Calculated properties

reaction Sc(acac)3* → Sc(CH3C(O)CHC(CH2)O)(acac)2* + H* on Al/Sc-terminated Al3Sc(111) precovered with 4.9 CH3 per nm², 2.03 nm² cell, acac: acetylacetonate; rev-vdW-DF2 (remark: this method missed its lab check on clean surfaces' barriers; any barrier to entering the layer is left out); E$_{TS}$ relative to the gas-phase reactant -0.33 eV
reaction Ru(cymene)(tmm)* → Ru(cyclo[C(C(CH3)2)CHCHC(CH3)CHCH])(tmm)* + H* on Ru(0001) precovered with 7.5 NH per nm², 1.59 nm² cell, cymene: p-cymene, tmm: trimethylenemethane; optB88-vdW//rev-vdW-DF2 (remark: the same calculation in rev-vdW-DF2 missed its lab check on clean surfaces' barriers; the layer has a lower arrangement that the search missed; any barrier to entering the layer is left out); E$_{TS}$ relative to the gas-phase reactant 0.02 eV
the reaction Al(acac)(CH3)2* → Al(CH3)2* + acac* on Al/Cu-terminated θ-CuAl2(101), acac: acetylacetonate; RPBE//rev-vdW-DF2 (remark: the barrier may be far too high, as the path may not begin at the reactant's lowest pose; DFT didn't follow the whole path); E$_{TS}$ relative to the gas-phase reactant 1.16 eV
adsorbed SiH$_{2}$Cl$_{2}$ → adsorbed SiHCl$_{2}$ + adsorbed H on Co/Si-terminated CoSi(100) bearing 3.2 Me-amd ligands per nm², 1.56 nm² cell, Me-amd: N,N'-dimethylacetamidinate; RPBE//rev-vdW-DF2 (remark: the layer has a lower arrangement that the search missed; any barrier to entering the layer is left out; only an estimate, as no saddle converged); E$_{TS}$ relative to the gas-phase reactant 1.38 eV
elementary step SiFI3* → SiI3* + F* at the Co/Si-terminated (110) surface of CoSi2; RPBE//rev-vdW-DF2 (remark: the path may rise further; only an estimate, as no saddle converged; further bonds break past the saddle; the top lies below the separated reactants or products); E$_{TS}$ relative to the gas-phase reactant 0.19 eV
reaction Ti(CH$_{3}$)Cl$_{3}$* → TiCl$_{3}$* + CH$_{3}$* on Si-terminated C54-TiSi$_{2}$(111) precovered with 3.7 N(CH$_{3}$)$_{2}$ per nm², 1.36 nm² of surface per periodic cell; rev-vdW-DF2 (remark: this method missed its lab check on clean surfaces' barriers; the barrier may be far too high, as the path may not begin at the reactant's lowest pose; any barrier to entering the layer is left out); E$_{TS}$ relative to the gas-phase reactant 0.24 eV
reaction TiCpCl3* → Ti(cyclo[CCHCHCHCH])Cl3* + H* on Al-terminated Al3Ti(110) precovered with 2.9 CH3CH(CH2)CH3 per nm², 1.4 nm² of surface per periodic cell; rev-vdW-DF2 (remark: this method missed its lab check on clean surfaces' barriers; the layer rearranges into a higher form than its reference, and a lower one may exist; the search may have missed a lower arrangement of the layer; any barrier to entering the layer is left out); E$_{TS}$ relative to the gas-phase reactant 0.24 eV
the reaction HI* → H* + I* on Ru/Si-terminated CsCl-type RuSi(110) precovered with 5.1 I per nm², 0.97 nm² cell; rev-vdW-DF2 (remark: this method missed its lab check on clean surfaces' barriers; any barrier to entering the layer is left out); E$_{TS}$ relative to the gas-phase reactant -0.26 eV